DFT (r2SCAN) gives Ni8Al2P in Immm a 3d orbital population per Ni atom (occupied states) of 8.9, a centroid of the occupied Ni 3d PDOS (EF = 0) of -2.01 eV, a 3p orbital population per Al atom (occupied states) of 2.6, a centroid of the occupied Al 3p PDOS (EF = 0) of -4.01 eV, a 3p orbital population per P atom (occupied states) of 3.8 and a centroid of the occupied P 3p PDOS (EF = 0) of -5.74 eV.